Ge2Sb4SeTe7 (space group Pm)
functional: PBE0
remark: doubtful
theoretical widest gap near the Fermi level: 0.739 eV
theoretical gap between filled and empty levels: 0.739 eV